Computed values

| Compound | Symmetry | System | measured | Functional | Remark | Result |
|---|---|---|---|---|---|---|
| HfZrGe2O8 | I-4 | neutral O interstitial, 24-atom cell | - | PBE | - | max. displacement of host atoms 0.607 angstrom |
| tantalum pentoxide | #59 | (010) slab, 6.5 Å film | Ta2O5 (phase not stated): electron affinity = 3.3 eV | PBE | - | electron affinity 3.6 eV |
| PdAuSn₂ | #164 | (101̄0) slab, 10.8 Å film | - | PBE | - | electron work function 4.2 eV |
| β-lithium arsenate | - | - | - | PBEsol | - | V/N 10 Å^3/atom |
| strontium disilicide | #213 | neutral B interstitial, 24-atom cell | - | LDA | - | computed electronic gap between occupied and empty levels 0.000 eV |
| Sn3PtSe8 | P-3m1 | neutral Pt-on-Sn antisite (site 2 of 2), 36-atom cell | - | B3LYP | - | highest spin magnetic moment among all atomic sites 0.000 μB |
| GaBN₂ | #156 | (112̄0) slab, 4.3 Å film | - | LDA | doubtful: it includes the strain energy of another functional's geometry | E_surf 1.3 J/m2 |
| MgCdZnTe₃ | #156 | (112̄0) slab, 6.8 Å film | - | WC | - | ionization potential (IP) 5.5 eV |
| Sc₂InAl₂N₅ | #12 | (100) slab, 13.2 Å film | - | PBEsol | - | electron affinity 3.6 eV |
| GeSb₂Se₂Te₂ | #166 | - | - | PBEsol | - | lattice parameter along the a axis 4.099 angstrom; cell length c 37.98 angstrom; density 6.575 g/cc; mean nearest-neighbour (NN) spacing 2.885 angstrom; minimum interatomic distance 2.780 angstrom |
| Zn₄CdS₄Se | #8 | - | - | PET-MAD-S 1.6 (machine-learned potential) | - | isotropic aggregate V_S 2.501 km s⁻¹; elastic Debye temperature θ_D 301.0 K |
| Ga₅AlPN₅ | #8 | - | - | PBEsol | - | average nearest-neighbor distance around N (CN = 4) 1.974 angstrom; average nearest-neighbor distance around P (CN = 4) 2.214 angstrom |